Computed values

Crystal, Space group, System, Functional, Remark, Result, measured
ZrCl4, P2/c, -, rev-vdW-DF2, -, formation enthalpy -1.98 eV atom⁻¹, "formation enthalpy = -979.8 kJ/mol, or -2.031 eV/atom (monoclinic, 298 K)"
Zr, Ibam, -, DFT-PBEsol, -, calculated bandgap energy 0.00 eV, "Zr (hexagonal, P63/mmc): band gap = 0 eV (a metal, no gap)"
La2Ti2O7, Cmc21, +2% biaxial strain in the (001) plane, DFT-PBEsol, -, CBM effective mass 1.24 m0, -
cubic CaF2, -, -, DFT-PBE, -, directional harmonic mean hole mass ⟨1/m_h*⟩⁻¹ 2.038 m0, -
InBAl2N4, P-42m, -, DFT-PBEsol, -, formation enthalpy -0.75 eV atom⁻¹, -
TaHfN, P4/nmm, -, DFT-PBE, without LO-TO splitting, highest-frequency Γ mode without LO–TO splitting 492 cm^-1, -
VTe2, P-3m1, -, r2SCAN+rVV10, -, mean Fermi velocity ⟨v_F⟩ 2.163 10⁵ m/s; maximum spin magnetic moment on a single atom 1.596 μ_B, -
L12 Pd3Fe, -, biaxially strained by +2.4% in the (001) plane, PET-OMat-S (machine-learned potential), -, atomic volume 14.9 Å³/atom, -
ordered Mo0.25W0.75S2, Pmm2, -, GFN1-xTB (tight binding), -, atomic volume 17.2 Å³/atom, -
Al8P7N, R3m, -, DFT-PBE, -, CBM effective mass 0.32 m0, -
RuRh, C2/m, biaxially strained by -0.8% in the (100) plane, DFT-PBE, -, length of lattice vector a 8.987 angstrom; cell length b 2.670 angstrom; c 4.645 angstrom; mass per unit volume 12.33 g/cm3; mean distance to the closest neighbouring atom 2.658 angstrom; shortest center-to-vertex distance in the Ru coordination polyhedron 2.658 angstrom, -
ordered In0.5Ga0.5S, Pm, -, PBE+D3(BJ), -, bulk modulus 32 GPa, -